DFT results

* BaPtAs$_{2}$O$_{5}$ (space group Pnma, #62): r²SCAN E$_{f}$ -1.7 eV atom⁻¹